Computed values

Crystal & System & Functional & Remark & Result \\
\hline
Cl/Si0.5Ge0.5(100)-(2×1) with two Cl per dimer, one on each atom & Al atom (in C4H10AlO; bonded to O and C, and to Cl of the surface) of reacted AlMe2(OiPr) (split into C4H10AlClO (with Cl from the slab, with no bond to the surface) and CH3 (on Ge)), coverage 0.82 per nm² & r2SCAN+rVV10 & one random arrangement of the alloy; other products may be lower & d(Al–O) 1.68 Å; d(Al–C) 1.93 Å; d(Al–Cl_surf) 2.11 Å; z coordinate relative to the highest non-hydrogen atom of the slab without adsorbate 2.8 Å \\
adsorbate-free (111) surface of CoSi2 with Si/Co/Si as its top three atomic layers & F atom (bonded to Ta, and to Si of the surface; one of 2 alike) of intact adsorbed TaF5, coverage 0.91 per nm² & RPBE ΔSCF on r2SCAN+rVV10 geometries & not checked against measurements; partly dissociated, with a bond stretched by over 18% & ΔEB(F 1s) + Φ(adsorbate-free surface), relative to the average over 5 F bonded to Ta in gaseous TaF5 -2.43 eV \\